Simulation summary

| Formula | Symmetry | Case | Method | Remark | Result |
|---|---|---|---|---|---|
| barium tetragermanate | No. 150 | - | r2SCAN meta-GGA | - | longitudinal e_max 0.11 C/m2; maximum longitudinal piezoelectric strain coefficient 1.3 pC/N; maximum piezoelectric strain constant in shear 2.6 pC/N; hydrostatic d coefficient magnitude 0.0 pC/N; maximum longitudinal piezoelectric voltage coefficient 14.7 mV m/N; largest squared electromechanical coupling coefficient for thickness vibration 0.1 % |
| Cd4SiS6 | No. 9 | holes | HSE06 + SOC | - | maximum S²σ/τ at 300 K for abs(S) ≥ 100 μV/K 11 ×10¹⁰ W/(m K² s) |
| NaSm3GeS7 | P63 | at 600 K | r2SCAN meta-GGA | - | median mean free path Λ of thermal energy carriers 22 nm; median group speed of heat-conducting phonon modes 2.6 km s⁻¹; median phonon lifetime (heat-carrying modes) 7.4 ps |
| HgP2 | No. 160 | holes | r2SCAN + SOC | The undoped crystal's own electrons and holes change the coefficient by 10 μV/K or more up to 10¹⁸ per cm³ at 600 K and up to 10¹⁹ at 900 K, and the second set's often at heavier doping and lower temperature too. Those values, of which some even have their sign reversed, hang on the gap, and on giving electrons and holes the same relaxation time. r2SCAN usually makes a gap too narrow. HSE06 gives these bands a gap of 0.66 eV | maximum power factor per unit relaxation time (PF/τ) at 300 K 90 ×10¹⁰ W/(m K² s); maximum power factor per unit relaxation time (PF/τ) at 600 K 200 ×10¹⁰ W/(m K² s); maximum power factor per unit relaxation time (PF/τ) at 900 K 280 ×10¹⁰ W/(m K² s) |
| BiCuSe2 | Pnma | - | r2SCAN+rVV10 | without LO-TO splitting | top zone-centre optical mode 210 1/cm |
| Ra2ScO3F | No. 107 | at 300 kelvin | r2SCAN meta-GGA | - | third-order anharmonic force in classically sampled thermal configurations as a percent of the harmonic force 15; percentage contribution of four-phonon processes to the scattering of heat-carrying phonons 9; coherences' conductivity κC as a percentage of total lattice thermal conductivity 5 |
| K2SrCeSe4 | No. 10 | - | r2SCAN+rVV10 | - | one-dimensional rms displacement of K atoms at 298 K 0.136 Å; one-dimensional rms displacement of Sr atoms at 298 K 0.104 Å; one-dimensional rms displacement of Ce atoms at 298 K 0.091 Å; one-dimensional rms displacement of Se atoms at 298 K 0.106 Å |
| Sr8N4S | No. 216 | at 300 kelvin | r2SCAN+rVV10 | - | lattice contribution to the thermal conductivity 2.2 W m⁻¹ K⁻¹; lattice thermal conductivity without isotope scattering 2.2 W m⁻¹ K⁻¹; lattice thermal conductivity including grain-boundary scattering (100 nm grains) 1.7 W m⁻¹ K⁻¹; lattice contribution to the thermal diffusivity 1.6 mm²/s; isochoric heat capacity per unit volume 1.40 MJ/(m³ K); heat-capacity-weighted mean anharmonic linewidth relative to frequency (%) 4.8 |
| SrTiSiO5 | C2/c | holes | HSE06 + SOC | - | S (900 K, doping 1e+18 cm⁻³) 845 μV K⁻¹; S (900 K, doping 1e+19 cm⁻³) 647 μV K⁻¹; S (900 K, doping 1e+20 cm⁻³) 449 μV K⁻¹; S (900 K, doping 1e+21 cm⁻³) 252 μV K⁻¹ |
| Ca5Si2N6 | No. 15 | - | r2SCAN meta-GGA | - | position of the strongest infrared absorption band 852 1/cm; intensity of the strongest IR band 2334 km/mol; sum of IR intensities 13530 km/mol; maximum polar-mode LO frequency ωLO 946 1/cm |
| NiAl2S4 | P4122 | - | r2SCAN meta-GGA | without LO-TO splitting | top zone-centre optical mode 467 1/cm |
| CsCr5Se8 | No. 12 | - | r2SCAN meta-GGA | - | root mean square displacement (RMSD) of Cs along the crystallographic a axis at 298 K 0.174 Å; b-axis RMS displacement of Cs at 298 K 0.113 Å; rms displacement of Cs along c at 298 K 0.147 Å; root mean square displacement (RMSD) of Cr along the crystallographic a axis at 298 K 0.084 Å; b-axis RMS displacement of Cr at 298 K 0.079 Å; rms displacement of Cr along c at 298 K 0.085 Å |